formula & symmetry & case & method & result \\
\hline
Y4Se3S & Cmmm & - & r2SCAN & 4d-projected local density of states at the Fermi level per eV per yttrium atom 0.63; 4p-projected local density of states at the Fermi level per eV per selenium atom 0.064; 3p-projected local density of states at the Fermi level per eV per sulfur atom 0.040 \\
FeSnOS & P4/nmm & - & r2SCAN & elastic stiffness C11 183 GPa; elastic stiffness C12 119 GPa; elastic stiffness C13 13.7 GPa; elastic stiffness C33 50.4 GPa; elastic stiffness C44 19.8 GPa; elastic stiffness C66 83.2 GPa \\
Tl₃LaY₂Te₆ & C2/m & - & r2SCAN+rVV10 & Bader volume averaged over Tl sites 32.3 Å3; Bader volume averaged over La sites 23.5 Å3; Bader volume averaged over Y sites 16.8 Å3; Bader volume averaged over Te sites 44.7 Å3 \\
Rb3Co2F9 & C2 & - & r2SCAN+U & formation energy relative to the convex hull 27 meV/atom; mass density 4.11 g/cm3 \\
Fr2PtSb & Amm2 & 121Sb Mössbauer spectrum & r2SCAN+rVV10 & mean isomer shift δ with respect to InSb 0.70 mm/s \\
Ag₃AsO₄ (silver arsenate) & P4̄3n & - & r2SCAN & Ag 4d electron count per atom (filled states) 9.9; centroid of the occupied Ag 4d PDOS (E_VBM = 0) -2.20 eV; As 4s electron count per atom (filled states) 0.5; centroid of the occupied As 4s PDOS (E_VBM = 0) -9.63 eV; As 4p electron count per atom (filled states) 1.2; centroid of the occupied As 4p PDOS (E_VBM = 0) -6.08 eV \\
Mg₂HgCdS₄ & I4̄2m & - & r2SCAN & G-modulus 18.2 GPa; tensile modulus 49.4 GPa; Poisson's ratio 0.36; mass density 4.22 g/cm3; bulk modulus −V(∂P/∂V) 59.3 GPa; AU 1.3 \\
AgRh₂F₁₁ & I4/mcm & - & r2SCAN & volume scaling exponent of the magnetic moment 0.03; bulk modulus −V(∂P/∂V) 37.4 GPa \\
InSn₂Te₄ & I4̄2d & - & r2SCAN+rVV10 & calculated band-gap energy (incl. SOC) 0.00 eV \\
TiGeTe₆ & C2/m & - & r2SCAN+rVV10 & elastic stiffness C44 26.6 GPa; elastic stiffness C55 8.4 GPa; elastic stiffness C66 11.3 GPa; elastic stiffness C15 1.0 GPa; elastic stiffness C25 -0.9 GPa; elastic stiffness C35 -4.2 GPa \\
Ba2YCu5S6 & C2/m & - & r2SCAN & formation energy relative to the convex hull 5 meV/atom; cohesive energy (E_coh) 4.55 eV atom⁻¹; mass density 5.14 g/cm3 \\
Ta₂VPtN & P4/mmm & - & r2SCAN & mean imaginary part of the interband dielectric function from 800 to 2500 nm 33 \\
FePt2Zn & I4/mmm & - & r2SCAN & net magnetization 1.0 μ_B/atom \\
Ba₂Zn₃SnGe₄ & P4̄m2 & - & r2SCAN & density of states at the Fermi level with spin-orbit coupling 0.20 per eV per atom \\
Fe2Co3Ge & P-3m1 & - & r2SCAN & real part ε1 of the complex permittivity for 633 nm light -4.5; imaginary permittivity ε″ at 633 nm 22 \\
ordered TiGe₀.₇₅Si₀.₂₅ & P2₁/m & - & r2SCAN & G-modulus 84.9 GPa; tensile modulus 212 GPa; Poisson's ratio 0.25; mass density 5.81 g/cm3; bulk modulus −V(∂P/∂V) 140 GPa; AU 0.43 \\
Y₈Si₁₁ & Imm2 & - & r2SCAN & elastic stiffness C44 62.3 GPa; elastic stiffness C55 66.7 GPa; elastic stiffness C66 89.3 GPa \\
Ho₂Rh₃Ge₅ & Ibam & - & r2SCAN & real part ε1 of the complex permittivity for 633 nm light 4.2; imaginary permittivity ε″ at 633 nm 15 \\
Zn₂Mn(PO₄)₂ & P1̄ & - & r2SCAN+U & net magnetization 0.4 μ_B/atom \\
ordered Sn₀.₅Ge₀.₅Cl₂ & C2/m & - & r2SCAN+rVV10 & me* 0.64 m_0 \\
β′-arsenic telluride & - & - & r2SCAN+rVV10 shifted to the HSE06 gap & calculated excess of the optical onset over the energy gap 0.14 eV; optical absorption edge at 10 μm⁻¹ (direct transitions only) 1.02 eV; optical absorption coefficient for vertical transitions at a wavelength of 589 nm 130 per μm; ideal solar cell efficiency for a 0.5 μm thick absorber with direct absorption only 18.6 % \\
HgAlBr₄ & P1̄ & - & r2SCAN+rVV10 & hole effective mass at 5° from the a axis 1.5 m_0; mh* (15° from b*) 5.2 m_0; effective mass of holes at 3° to the ab-plane normal 7.4 m_0 \\
C₉H₁₈N₂O₃S & P2₁ & - & r2SCAN+SOC & spin splitting of the valence band 0.00 meV; conduction-band spin splitting Δc 1 meV \\
Mg₅Au₂ & C2/c & - & r2SCAN & electronic DOS at the Fermi energy 0.31 per eV per atom \\